DFT results

With HSE06, we obtain for Y substituting for Ta in rock-salt TaC in Fm-3m (1 in 16) a density of electronic states g(E) within roughly 0.4 eV on either side of the Fermi level of 0.273 states/eV per atom.

With PBEsol, we obtain for a neutral missing Ba atom (site 1 of 2) in Ba3TaSn2O9 in P4/mmm, no. 123 (cell size N_atoms = 30) a density of electronic states g(E) within roughly 0.4 eV on either side of the Fermi level of 0.005 states/eV per atom.

With r2SCAN+D3(BJ), we obtain for RhSb3S8 in R-3m, no. 166 a density of electronic states g(E) within roughly 0.4 eV on either side of the Fermi level of 0.409 states/eV per atom.

With PBEsol, we obtain for Fe6Co3PtNi2 in Imm2 a density of electronic states g(E) within roughly 0.4 eV on either side of the Fermi level of 1.174 states/eV per atom, a DOS spin polarization near EF of -24.08 % and a largest on-site spin moment of 2.604 μ_B.

With r²SCAN, we obtain for BaMn3As3 in P6_3/m, no. 176 (remark: doubtful: it relaxed to a cell whose proportions differ from the given one's by over 8%) a density of electronic states g(E) within roughly 0.4 eV on either side of the Fermi level of 0.626 states/eV per atom, a DOS spin polarization near EF of -8.28 % and a largest on-site spin moment of 3.910 μ_B.

With HSEsol, we obtain for Ba2Mg3Si4 in P-1 a density of electronic states g(E) within roughly 0.4 eV on either side of the Fermi level of 0.211 states/eV per atom.

With PBEsol, we obtain for Pt-site Co (next to 3 In and 9 Pt) in Pt5In in P-62m, no. 189 (Co doping level: 3.33%) a density of electronic states g(E) within roughly 0.4 eV on either side of the Fermi level of 0.972 states/eV per atom, a DOS spin polarization near EF of -11.94 %, a total spin magnetic moment of the cell of 2.963 μ_B and a largest on-site spin moment of 1.985 μ_B.

Calculations on a neutral missing Ga atom in Y3Fe4Ga4 in I-42m, no. 121 (cell size N_atoms = 33) with HSE06 yield a density of electronic states g(E) within roughly 0.4 eV on either side of the Fermi level of 0.474 states/eV per atom and a DOS spin polarization near EF of -8.42 %.

Calculations on CaPd2Sn in Pmmn with optB88-vdW yield a density of electronic states g(E) within roughly 0.4 eV on either side of the Fermi level of 0.425 states/eV per atom.

Calculations on Sr3PdP4 in Immm with optB88-vdW yield a density of electronic states g(E) within roughly 0.4 eV on either side of the Fermi level of 0.300 states/eV per atom.

Calculations on Fe-site Al (next to 8 Fe) in Fe3Ir in Fm-3m, no. 225 (sublattice concentration 1/24) with PBEsol yield a density of electronic states g(E) within roughly 0.4 eV on either side of the Fermi level of 0.873 states/eV per atom, a DOS spin polarization near EF of -5.71 %, a total spin magnetic moment of the cell of 66.12 μ_B and a largest on-site spin moment of 2.703 μ_B.

Calculations on Ti6NbMoC4 in R3m, no. 160 with PBEsol yield a density of electronic states g(E) within roughly 0.4 eV on either side of the Fermi level of 0.724 states/eV per atom.

With LDA, we obtain for VW2TaS8 in P3m1, no. 156 a density of electronic states g(E) within roughly 0.4 eV on either side of the Fermi level of 0.366 states/eV per atom, a DOS spin polarization near EF of -1.86 % and a largest on-site spin moment of 0.359 μ_B.

With vdW-DF2, we obtain for Cu-site Ag in Au5CuBi in P4/mmm, no. 123 (sublattice concentration 1/4) a density of electronic states g(E) within roughly 0.4 eV on either side of the Fermi level of 0.347 states/eV per atom.

With LDA, we obtain for Sn-site Ta in δ-AuSn in P6_3/mmc, no. 194 (sublattice concentration 1/16) a density of electronic states g(E) within roughly 0.4 eV on either side of the Fermi level of 0.435 states/eV per atom.

Calculations on C-site Al (site 1 of 3) in Ge2Si3C3 in Pm, no. 6 (sublattice concentration 1/12) with r²SCAN yield a density of electronic states g(E) within roughly 0.4 eV on either side of the Fermi level of 0.092 states/eV per atom.

With HSE06, we obtain for Al-site Hg in ZrAuAl2 in P4/mmm, no. 123 (sublattice concentration 1/16) a density of electronic states g(E) within roughly 0.4 eV on either side of the Fermi level of 0.343 states/eV per atom.

With HSE12s, we obtain for Si-site Ge (next to 4 Pt, 3 Si and 3 Ti) in TiPtSi2 in Pmn2_1, no. 31 (sublattice concentration 1/16) a density of electronic states g(E) within roughly 0.4 eV on either side of the Fermi level of 0.343 states/eV per atom.

With vdW-DF-cx, we obtain for Cr-site Mo in CrAl5 in C2/c, no. 15 (sublattice concentration 1/6) a density of electronic states g(E) within roughly 0.4 eV on either side of the Fermi level of 0.353 states/eV per atom.

Calculations on NbVO4 in Cmcm, no. 63 with optB88-vdW yield a density of electronic states g(E) within roughly 0.4 eV on either side of the Fermi level of 0.484 states/eV per atom, a DOS spin polarization near EF of 98.81 % and a largest on-site spin moment of 1.776 μ_B.

With LDA, we obtain for C-site Ge (site 1 of 8) in NbSi3C4 in Pm, no. 6 (sublattice concentration 1/16) a density of electronic states g(E) within roughly 0.4 eV on either side of the Fermi level of 0.221 states/eV per atom.

With r2SCAN+SOC, we obtain for a neutral Ta self-interstitial in Ti3Ta4NbC4 in P3m1, no. 156 (cell size N_atoms = 48) a density of electronic states g(E) within roughly 0.4 eV on either side of the Fermi level of 0.510 states/eV per atom.

With r²SCAN, we obtain for Ba-site Rb in BaMg2AgGa in I4mm, no. 107 (sublattice concentration 1/5) a density of electronic states g(E) within roughly 0.4 eV on either side of the Fermi level of 0.548 states/eV per atom.

Calculations on a neutral missing Se atom (site 2 of 2) in Sc6PtP2Se3 in P-1, no. 2 (cell size N_atoms = 36) with HSE06 yield a density of electronic states g(E) within roughly 0.4 eV on either side of the Fermi level of 0.426 states/eV per atom.

Calculations on a neutral As vacancy (next to 3 Mo and 1 Nb) in MoNbAs3 in C2/m (30-atom cell) with HISS yield a density of electronic states g(E) within roughly 0.4 eV on either side of the Fermi level of 0.344 states/eV per atom.

With mBEEF, we obtain for neutral Ni on the Ti site (next to 4 Co, 2 Ni and 5 Si) in Ti2CoNiSi2 in Pmc2_1, no. 26 (cell size N_atoms = 24) (remark: doubtful: the average over energy may be far from the value at the Fermi level itself, and can even change the other way) a density of electronic states g(E) within roughly 0.4 eV on either side of the Fermi level of 0.709 states/eV per atom.

Calculations on Y3Ag2Al in P-3m1, no. 164 with r²SCAN yield a density of electronic states g(E) within roughly 0.4 eV on either side of the Fermi level of 0.712 states/eV per atom.

Calculations on Ni7Au2 in P-31m, no. 162 with r2SCAN+rVV10 yield a density of electronic states g(E) within roughly 0.4 eV on either side of the Fermi level of 1.102 states/eV per atom, a DOS spin polarization near EF of -70.69 % and a largest on-site spin moment of 0.845 μ_B.

With PBEsol, we obtain for Ni-site Mn in B2 NiAl in Pm-3m, no. 221 (sublattice concentration 1/16) a density of electronic states g(E) within roughly 0.4 eV on either side of the Fermi level of 0.498 states/eV per atom.

Calculations on Ag-site Na in CuAl2-type AgIn2 (Na doping level: 25%) with LDA yield a density of electronic states g(E) within roughly 0.4 eV on either side of the Fermi level of 0.390 states/eV per atom.

With r²SCAN, we obtain for Sc3ZrSn2N2 in P3m1 a density of electronic states g(E) within roughly 0.4 eV on either side of the Fermi level of 0.378 states/eV per atom.

With r2SCAN+rVV10+SOC, we obtain for a neutral In vacancy (site 4 of 6) in In6AlP3As4 in Cm (42-atom cell) (remark: doubtful: the cells may differ in a second way, such as a distortion that only some of them made, so their differences needn't come from the stated change) a density of electronic states g(E) within roughly 0.4 eV on either side of the Fermi level of 0.411 states/eV per atom.